Zr3Cu4 (I4/mmm, tetragonal); r²SCAN; free-carrier plasma frequency: 3.91 eV; rms Fermi velocity ⟨v_F²⟩^(1/2): 5.09 ×10⁵ m/s; ρλ: 17.0 ×10⁻¹⁶ Ω m²; smallest principal plasma frequency: 2.58 eV; maximum plasma frequency: 4.43 eV; product of resistivity and electron mean free path along the most favourable axis: 13.4 ×10⁻¹⁶ Ω m²
La2CoRhN (P4/mmm, tetragonal); r²SCAN; Co–N nearest-neighbor distance: 1.83 Å; La–N nearest-neighbor distance: 2.58 Å; La–Rh nearest-neighbor distance: 3.16 Å
Y5Rh2Zn (I4/mcm, tetragonal); r²SCAN; electric field gradient V_zz at Rh: -5.80 ×10²¹ V/m²; asymmetry parameter η of the Rh EFG tensor: 0.32; electric field gradient V_zz at Zn: 1.04 ×10²¹ V/m²; asymmetry parameter η of the Zn EFG tensor: 0.00; abs(C_Q) for Zn: 3.06 MHz; highest zero-field quadrupole resonance frequency of the Zn nuclei: 0.917 MHz
MgPd2CuGa2 (P-3m1, trigonal); r²SCAN; V/N: 15 Å³/atom
La2NiAuZn (P2_1/m, monoclinic); r²SCAN; V/N: 23 Å³/atom
NaMgBr3 (P-6c2, hexagonal); r²SCAN+rVV10; energy separation between the two highest valence bands: 0.00 eV
Ac5Bi2O10Cl (C2/m, monoclinic); r²SCAN shifted to the HSE06 gap; refractive index extrapolated to infinite wavelength: 2.03; high-frequency dielectric constant ε_∞: 4.12; index of refraction at 589 nm: 2.08; static electronic birefringence: 0.051; Δn at 589 nm: 0.057; Abbe number: 28
Na2CdPb (F-43m, cubic); r²SCAN; shear modulus G: 15.8 GPa; Young's modulus E: 39.8 GPa; Poisson's ratio: 0.26; mass per unit volume: 6.07 g/cm³; bulk modulus under hydrostatic loading: 28.1 GPa; universal anisotropy index A^U: 1.3
BaMgPdAu (R3m, rhombohedral); r²SCAN; electric field gradient V_zz at Ba: -9.65 ×10²¹ V/m²; asymmetry parameter η of the Ba EFG tensor: 0.00; abs(C_Q) for Ba: 55.1 MHz; highest zero-field quadrupole resonance frequency of the Ba nuclei: 27.5 MHz; electric field gradient V_zz at Mg: 2.61 ×10²¹ V/m²; asymmetry parameter η of the Mg EFG tensor: 0.00
CrAl3 (C2/m, monoclinic); r²SCAN; density of electronic states at ε_F: 0.38 per eV per atom
KAmS2 (R-3m); r²SCAN+rVV10; hyperbolic bandwidth: 0.15 eV; mean imaginary dielectric constant ε₂ due to interband transitions at wavelengths of 800 to 2500 nm: 1.8
NaYMnWO6 (P21); r²SCAN+U; formation energy from the elements: -2.7 eV per atom
KNaMg2Cl6 (C2/c, monoclinic); HSE; theoretical minimum direct energy gap: 6.08 eV; theoretical E_gap with SO coupling: 6.06 eV
SrCa2MgPd (P4/mmm, tetragonal); r²SCAN; electric field gradient V_zz at Pd: -12.4 ×10²¹ V/m²; asymmetry parameter η of the Pd EFG tensor: 0.00; abs(C_Q) for Pd: 197 MHz; highest zero-field quadrupole resonance frequency of the Pd nuclei: 59.2 MHz
BaSr3Nb4O12 (P4/mmm, tetragonal); r²SCAN; density of electronic states at ε_F: 0.25 per eV per atom
Pd15ZnBi4 (P4/mmm, tetragonal); r²SCAN; Re ε_r at 633 nm wavelength: -6.4; imaginary dielectric function ε_2(633 nm): 40
FeC6O2N6H8 (C2/m, monoclinic); r²SCAN+rVV10; total magnetic moment per atom: 0.0 Bohr magnetons per atom
Y6Sb2As3Te (C2/m, monoclinic); r²SCAN+rVV10; Y 4d PDOS at E_F (states/eV/Y atom): 0.29; Sb 5s PDOS at E_F (states/eV/Sb atom): 0.001; Sb 5p PDOS at E_F (states/eV/Sb atom): 0.069; As 4s PDOS at E_F (states/eV/As atom): 0.001; As 4p PDOS at E_F (states/eV/As atom): 0.046; Te 5s PDOS at E_F (states/eV/Te atom): 0.001
SrCuCrTe3 (Cmcm, orthorhombic); r²SCAN+rVV10; free-carrier plasma frequency: 1.43 eV; rms Fermi velocity ⟨v_F²⟩^(1/2): 3.44 ×10⁵ m/s; ρλ: 88.0 ×10⁻¹⁶ Ω m²; smallest principal plasma frequency: 0.72 eV; maximum plasma frequency: 1.91 eV; product of resistivity and electron mean free path along the most favourable axis: 54.2 ×10⁻¹⁶ Ω m²
CaCo2SiP (I4mm); r²SCAN; Co–P nearest-neighbor distance: 2.22 Å; Co–Si nearest-neighbor distance: 2.25 Å; Ca–P nearest-neighbor distance: 2.99 Å
KNa4Ag3F12 (Im-3, cubic); r²SCAN; K_0: 44 GPa
La2YScO6 (P21/c); r²SCAN; elastic stiffness constant C11: 262 GPa; elastic stiffness constant C12: 121 GPa; elastic stiffness constant C13: 107 GPa; elastic stiffness constant C22: 257 GPa; elastic stiffness constant C23: 104 GPa; elastic stiffness constant C33: 225 GPa
LaSc4S6 (Cmcm, orthorhombic); r²SCAN; unscreened intraband plasma energy: 3.07 eV; smallest principal value of unscreened ħω_p: 0.97 eV; lowest plasmon energy: 1.87 eV; transparency bandwidth above the plasmon resonance: 0.00 eV; localized surface plasmon resonance quality factor −ε_1/ε_2 at 633 nm: 0.02; solar absorptance α_s (opaque): 58 %
BaAg3Ge (I4mm, tetragonal); r²SCAN; average atomic basin volume of barium from Bader analysis: 26.9 Å^3; average atomic basin volume of silver from Bader analysis: 23.3 Å^3; average atomic basin volume of germanium from Bader analysis: 22.6 Å^3